[HLE17] InCrO2 (space group R-3m), +1% biaxial strain in the (11-20) plane: near-Fermi-level density of states (DOS, window half-width ≈ 0.2 eV) = 0.079 states/eV per atom, highest spin moment of any atom = 3.068 μB